Calculated properties

| compound | theory | remark | electronic reaction energy [eV] | reaction free energy with each gas at 1 bar (200 °C) [eV] | reaction free energy with each gas at 1 bar (300 °C) [eV] | reaction free energy with each gas at 1 bar (400 °C) [eV] |
|---|---|---|---|---|---|---|
| reaction MoF5(g) + 5/8 Si2Cl6(g) + 15/8 H2(g) → Mo(s) + 5/4 SiF4(g) + 15/4 HCl(g) | optB88-vdW//rev-vdW-DF2 | this method missed its lab check, putting depositions too far uphill | -2.60 | -3.38 | -3.54 | -3.71 |
| reaction Ru(PF3)5(g) + 15/2 CH3OH(g) → Ru(s) + 15/2 CO(g) + 5 PH3(g) + 15 HF(g) | rev-vdW-DF2 | this method missed its lab check, putting depositions too far uphill | 21.14 | 5.52 | 2.76 | 0.00 |
| reaction RhCl(CO)2(g) → Rh(s) + 1/2 Cl2(g) + 2 CO(g) | r²SCAN+rVV10//rev-vdW-DF2 | this method missed its lab check, putting depositions too far uphill | 1.46 | 0.52 | 0.35 | 0.18 |
| reaction Ir(CH2CHCH2)3(g) + 21 O3(g) → Ir(s) + 9 CO2(g) + 9/2 H2(g) + 21 O2(g) + 3 H2O(g) | RPBE//rev-vdW-DF2 | this method missed its lab check, putting depositions too far uphill | -74.24 | -84.85 | -86.98 | -89.07 |